Calculated properties

| compound | system | method | remark | energy of mixing from Sc4SeTe5 and Sc4SeS5 as such sheets [meV/atom] |
|---|---|---|---|---|
| ordered Sc₂Se₀.₅TeS₁.₅ | 2D sheet | HSEsol | doubtful: it includes the strain energy of another functional's geometry | 55.69 |
| Sc4SeTe4S | sheet | r2SCAN | doubtful: it includes the strain energy of another functional's geometry | 18.02 |